First-principles data

wurtzite aluminum nitride, Re_Al center, charge -1, spin 5/2, about C3v symmetry, nucleus: Al with 4 N at 1.85 to 1.90 Å, 3.22 Å from the atom with the most spin, mean of 3 alike; r²SCAN on HSE06 geometries; ²⁷Al nuclear quadrupole coupling constant (NQCC): -2.35 MHz; ∫(ρ↑ − ρ↓) dV over the atom's Voronoi cell: 0.018 electrons
alpha-aluminum oxide, nearest-neighbor Y_Al–C_Al pair, charge +2, spin 1/2, about C1 symmetry, nucleus: Al with 5 O at 1.80 to 1.95 Å, 1.85 Å from the atom with the most spin; HSE06; ²⁷Al nuclear quadrupole coupling constant (NQCC): 6.13 MHz; asymmetry of the EFG tensor: 0.49; ∫(ρ↑ − ρ↓) dV over the atom's Voronoi cell: -0.003 electrons; l = 0 projected spin population in the atom's PAW sphere: -0.002 electrons; spin-up minus spin-down p occupation in the atom's PAW sphere: -0.004 electrons